r2SCAN meta-GGA run on Sc3PtAu2 (P4/mmm) finished: Im ε_inter at ħω = 0.5 eV = 61, Im ε_inter at ħω = 0.75 eV = 23, Im ε_inter at ħω = 1 eV = 12, Im ε_inter at ħω = 1.25 eV = 6.9, Im ε_inter at ħω = 1.5 eV = 5.8, Im ε_inter at ħω = 2 eV = 4.6